| Compound | Space group | Functional | Result |
|---|---|---|---|
| Ca4NF5 | Immm | DFT (r2SCAN) | one-dimensional r.m.s. amplitude of vibration of calcium atoms at 0 K 0.047 Å; one-dimensional r.m.s. amplitude of vibration of nitrogen atoms at 0 K 0.058 Å; one-dimensional r.m.s. amplitude of vibration of fluorine atoms at 0 K 0.065 Å |
| SrLaON | R3m | DFT (r2SCAN) | one-dimensional r.m.s. amplitude of vibration of strontium atoms at 0 K 0.040 Å; one-dimensional r.m.s. amplitude of vibration of lanthanum atoms at 0 K 0.033 Å; one-dimensional r.m.s. amplitude of vibration of oxygen atoms at 0 K 0.067 Å; one-dimensional r.m.s. amplitude of vibration of nitrogen atoms at 0 K 0.063 Å |
| MgBeTe2 | I-42d | r2SCAN+rVV10 | one-dimensional r.m.s. amplitude of vibration of magnesium atoms at 0 K 0.061 Å; one-dimensional r.m.s. amplitude of vibration of beryllium atoms at 0 K 0.073 Å; one-dimensional r.m.s. amplitude of vibration of tellurium atoms at 0 K 0.040 Å |
| Zn4TeSe3 | R3m | r2SCAN+rVV10 | one-dimensional r.m.s. amplitude of vibration of zinc atoms at 0 K 0.049 Å; one-dimensional r.m.s. amplitude of vibration of tellurium atoms at 0 K 0.039 Å; one-dimensional r.m.s. amplitude of vibration of selenium atoms at 0 K 0.042 Å |
| La6TeO12 | R-3 | DFT (r2SCAN) | one-dimensional r.m.s. amplitude of vibration of lanthanum atoms at 0 K 0.032 Å; one-dimensional r.m.s. amplitude of vibration of tellurium atoms at 0 K 0.029 Å; one-dimensional r.m.s. amplitude of vibration of oxygen atoms at 0 K 0.059 Å |
| Fe2Cu2Sr3O5S2 | I4/mmm | DFT (r2SCAN) | one-dimensional r.m.s. amplitude of vibration of strontium atoms at 0 K 0.042 Å; one-dimensional r.m.s. amplitude of vibration of copper atoms at 0 K 0.057 Å; one-dimensional r.m.s. amplitude of vibration of iron atoms at 0 K 0.038 Å; one-dimensional r.m.s. amplitude of vibration of oxygen atoms at 0 K 0.061 Å; one-dimensional r.m.s. amplitude of vibration of sulfur atoms at 0 K 0.052 Å |
| orthorhombic-I HfO2 | Pbca | DFT (r2SCAN) | one-dimensional r.m.s. amplitude of vibration of hafnium atoms at 0 K 0.026 Å; one-dimensional r.m.s. amplitude of vibration of oxygen atoms at 0 K 0.051 Å |
| Ge2Se3 | R-3m | r2SCAN+rVV10 | one-dimensional r.m.s. amplitude of vibration of germanium atoms at 0 K 0.047 Å; one-dimensional r.m.s. amplitude of vibration of selenium atoms at 0 K 0.044 Å |
| A7 Sb | - | r2SCAN+rVV10 | one-dimensional r.m.s. amplitude of vibration of antimony atoms at 0 K 0.041 Å |
| Pb4NaCs3 | Cmcm | DFT (r2SCAN) | one-dimensional r.m.s. amplitude of vibration of cesium atoms at 0 K 0.058 Å; one-dimensional r.m.s. amplitude of vibration of sodium atoms at 0 K 0.081 Å; one-dimensional r.m.s. amplitude of vibration of lead atoms at 0 K 0.045 Å |
| GaIn3O6 | Ia-3 | DFT (r2SCAN) | one-dimensional r.m.s. amplitude of vibration of indium atoms at 0 K 0.032 Å; one-dimensional r.m.s. amplitude of vibration of gallium atoms at 0 K 0.037 Å; one-dimensional r.m.s. amplitude of vibration of oxygen atoms at 0 K 0.053 Å |
| chalcopyrite AgGaSe2 | I-42d | r2SCAN+rVV10 | one-dimensional r.m.s. amplitude of vibration of silver atoms at 0 K 0.056 Å; one-dimensional r.m.s. amplitude of vibration of gallium atoms at 0 K 0.046 Å; one-dimensional r.m.s. amplitude of vibration of selenium atoms at 0 K 0.046 Å |
| SnMg3 | P63/mmc | DFT (r2SCAN) | one-dimensional r.m.s. amplitude of vibration of magnesium atoms at 0 K 0.066 Å; one-dimensional r.m.s. amplitude of vibration of tin atoms at 0 K 0.044 Å |
| GaMg2AgS4 | I-42m | DFT (r2SCAN) | one-dimensional r.m.s. amplitude of vibration of silver atoms at 0 K 0.053 Å; one-dimensional r.m.s. amplitude of vibration of magnesium atoms at 0 K 0.060 Å; one-dimensional r.m.s. amplitude of vibration of gallium atoms at 0 K 0.044 Å; one-dimensional r.m.s. amplitude of vibration of sulfur atoms at 0 K 0.053 Å |
| Ba2InGaO5 | Imma | DFT (r2SCAN) | one-dimensional r.m.s. amplitude of vibration of barium atoms at 0 K 0.037 Å; one-dimensional r.m.s. amplitude of vibration of indium atoms at 0 K 0.033 Å; one-dimensional r.m.s. amplitude of vibration of gallium atoms at 0 K 0.036 Å; one-dimensional r.m.s. amplitude of vibration of oxygen atoms at 0 K 0.064 Å |
| AuGaO2 | R-3m | DFT (r2SCAN) | one-dimensional r.m.s. amplitude of vibration of gold atoms at 0 K 0.031 Å; one-dimensional r.m.s. amplitude of vibration of gallium atoms at 0 K 0.036 Å; one-dimensional r.m.s. amplitude of vibration of oxygen atoms at 0 K 0.050 Å |
| Nb4B3C2 | Cmcm | DFT (r2SCAN) | one-dimensional r.m.s. amplitude of vibration of niobium atoms at 0 K 0.030 Å; one-dimensional r.m.s. amplitude of vibration of boron atoms at 0 K 0.053 Å; one-dimensional r.m.s. amplitude of vibration of carbon atoms at 0 K 0.050 Å |
| VMoF6 | R-3 | r2SCAN+U | one-dimensional r.m.s. amplitude of vibration of vanadium atoms at 0 K 0.039 Å; one-dimensional r.m.s. amplitude of vibration of molybdenum atoms at 0 K 0.035 Å; one-dimensional r.m.s. amplitude of vibration of fluorine atoms at 0 K 0.064 Å |
| SnKAsS5 | Pbam | r2SCAN+rVV10 | one-dimensional r.m.s. amplitude of vibration of potassium atoms at 0 K 0.076 Å; one-dimensional r.m.s. amplitude of vibration of tin atoms at 0 K 0.042 Å; one-dimensional r.m.s. amplitude of vibration of arsenic atoms at 0 K 0.048 Å; one-dimensional r.m.s. amplitude of vibration of sulfur atoms at 0 K 0.059 Å |
| cubic antiperovskite SnSr3O | - | r2SCAN+rVV10 | one-dimensional r.m.s. amplitude of vibration of strontium atoms at 0 K 0.045 Å; one-dimensional r.m.s. amplitude of vibration of tin atoms at 0 K 0.041 Å; one-dimensional r.m.s. amplitude of vibration of oxygen atoms at 0 K 0.061 Å |
| rutile MoO2 | P42/mnm | r2SCAN+U | one-dimensional r.m.s. amplitude of vibration of molybdenum atoms at 0 K 0.030 Å; one-dimensional r.m.s. amplitude of vibration of oxygen atoms at 0 K 0.053 Å |
| Ba3Cu2Sc2O5S2 | I4/mmm | DFT (r2SCAN) | one-dimensional r.m.s. amplitude of vibration of barium atoms at 0 K 0.037 Å; one-dimensional r.m.s. amplitude of vibration of copper atoms at 0 K 0.061 Å; one-dimensional r.m.s. amplitude of vibration of scandium atoms at 0 K 0.039 Å; one-dimensional r.m.s. amplitude of vibration of oxygen atoms at 0 K 0.061 Å; one-dimensional r.m.s. amplitude of vibration of sulfur atoms at 0 K 0.054 Å |
| TaAlO4 | I41md | DFT (r2SCAN) | one-dimensional r.m.s. amplitude of vibration of aluminum atoms at 0 K 0.044 Å; one-dimensional r.m.s. amplitude of vibration of tantalum atoms at 0 K 0.027 Å; one-dimensional r.m.s. amplitude of vibration of oxygen atoms at 0 K 0.051 Å |
| alpha-HoSF | - | DFT (r2SCAN) | one-dimensional r.m.s. amplitude of vibration of holmium atoms at 0 K 0.031 Å; one-dimensional r.m.s. amplitude of vibration of sulfur atoms at 0 K 0.046 Å; one-dimensional r.m.s. amplitude of vibration of fluorine atoms at 0 K 0.059 Å |
| Ta2Ca3O8 | Cmce | DFT (r2SCAN) | one-dimensional r.m.s. amplitude of vibration of calcium atoms at 0 K 0.047 Å; one-dimensional r.m.s. amplitude of vibration of tantalum atoms at 0 K 0.030 Å; one-dimensional r.m.s. amplitude of vibration of oxygen atoms at 0 K 0.060 Å |
| SmPS4 | I41/acd | DFT (r2SCAN) | one-dimensional r.m.s. amplitude of vibration of samarium atoms at 0 K 0.038 Å; one-dimensional r.m.s. amplitude of vibration of phosphorus atoms at 0 K 0.047 Å; one-dimensional r.m.s. amplitude of vibration of sulfur atoms at 0 K 0.055 Å |
| VAlO3 | P-1 | r2SCAN+U | one-dimensional r.m.s. amplitude of vibration of aluminum atoms at 0 K 0.042 Å; one-dimensional r.m.s. amplitude of vibration of vanadium atoms at 0 K 0.037 Å; one-dimensional r.m.s. amplitude of vibration of oxygen atoms at 0 K 0.050 Å |
| EuZrS3 | Pnma | DFT (r2SCAN) | one-dimensional r.m.s. amplitude of vibration of europium atoms at 0 K 0.041 Å; one-dimensional r.m.s. amplitude of vibration of zirconium atoms at 0 K 0.039 Å; one-dimensional r.m.s. amplitude of vibration of sulfur atoms at 0 K 0.053 Å |
| CsLa2CuSe4 | Cmcm | r2SCAN+rVV10 | one-dimensional r.m.s. amplitude of vibration of cesium atoms at 0 K 0.045 Å; one-dimensional r.m.s. amplitude of vibration of lanthanum atoms at 0 K 0.037 Å; one-dimensional r.m.s. amplitude of vibration of copper atoms at 0 K 0.054 Å; one-dimensional r.m.s. amplitude of vibration of selenium atoms at 0 K 0.045 Å |
| Ga3LaCaS7 | P21 | DFT (r2SCAN) | one-dimensional r.m.s. amplitude of vibration of calcium atoms at 0 K 0.065 Å; one-dimensional r.m.s. amplitude of vibration of lanthanum atoms at 0 K 0.040 Å; one-dimensional r.m.s. amplitude of vibration of gallium atoms at 0 K 0.044 Å; one-dimensional r.m.s. amplitude of vibration of sulfur atoms at 0 K 0.056 Å |
| CuBiSrSe3 | P21/m | r2SCAN+rVV10 | one-dimensional r.m.s. amplitude of vibration of strontium atoms at 0 K 0.046 Å; one-dimensional r.m.s. amplitude of vibration of bismuth atoms at 0 K 0.036 Å; one-dimensional r.m.s. amplitude of vibration of copper atoms at 0 K 0.057 Å; one-dimensional r.m.s. amplitude of vibration of selenium atoms at 0 K 0.045 Å |
| Ca8SrAs6 | R-3 | r2SCAN+rVV10 | one-dimensional r.m.s. amplitude of vibration of strontium atoms at 0 K 0.046 Å; one-dimensional r.m.s. amplitude of vibration of calcium atoms at 0 K 0.055 Å; one-dimensional r.m.s. amplitude of vibration of arsenic atoms at 0 K 0.046 Å |